First-principles data

Q: What does r2SCAN give for the Ir(111)/Si-terminated 3C-SiC(111) coincidence interface containing Mn (1 solute per 0.77 nm², 4:3 surface unit cell match, twist angle 30°, SiC strain 1.9% and 1.9%) (remark: not checked against measurements; an idealized interface, with no sites tried inside the SiC)?
A: The segregation energy from a substitutional site in bulk Ir (negative if bound) (most stable site) is -0.39 eV.

Task: estimate the PBEsol result for interfacial F at coincident Ir(111)/w-AlN(000-1) (N-terminated) (1 solute per 0.77 nm², 4:3 surface unit cell match, twist angle 30°, AlN strain 1% and 1%) (remark: not checked against measurements; an idealized interface, with no sites tried inside the AlN).
Answer: segregation energy from a substitutional site in bulk Ir (negative if bound) (most stable site) -3.44 eV

Q: What does PBEsol give for the Si-decorated coherent Ir(111)/Ru(0001) interface (solute coverage 1 atom per 0.77 nm², 1:1 coincidence cell, 0° rotation, Ru strained 0.5% and 0.5%) (remark: not checked against measurements; an idealized interface, with no sites tried inside the Ru)?
A: The segregation energy from a substitutional site in bulk Ir (negative if bound) (most stable site) is 0.01 eV.

Q: What does PBEsol give for aluminum at the coincidence-lattice interface between the (111) face of Ir and the (0001) face of Ti (solute coverage 1 atom per 1.02 nm², 16:13 coincidence cell, 13.9° rotation, Ti strained 2.7% and 2.7%) (remark: not checked against measurements; an idealized interface, with no sites tried inside the Ti; the interface's composition is only metastable; a lower structure may exist)?
A: The segregation energy from a substitutional site in bulk Ir (negative if bound) (most stable site) is -0.05 eV.